DFT results

compound	symmetry	case	theory	remark	result
Fe4Ni5	I4/mmm	(100) slab, 3.8 Å thin film	DFT (r2SCAN)	-	mean distance to the nearest neighbour 2.382 Å; distance between the film's outermost nuclei 2.497 Å; shortest distance between two atoms 2.295 Å
Ag2H2F5	Immm	(100) slab, 5.3 Å thin film	DFT (LDA)	doubtful: it includes the strain energy of another functional's geometry	surface energy 0.49 J/m²
ScAgGe	P-6m2	gallium-on-germanium substitution, 1/12 substitution	hybrid DFT (HSE06)	-	density of states within about 0.4 eV of the Fermi level 0.173 states/eV per atom
Hf2TaNbC4	R-3m	-	DFT (r2SCAN)	-	lattice constant a 3.213 Å; lattice constant c 31.59 Å